{"formula": "Sc2MgC", "sg": "P3m1", "xc": "PBEsol", "shear modulus μ [GPa]": 34, "Young's modulus of elasticity [GPa]": 86}